Calculated properties

10^15.8 cm⁻³ Mg-doped GaN from growth at 1400 °C and anion share 1 was studied in HSE (33% exact exchange), where its acceptor ionisation energy equals 0.461 eV.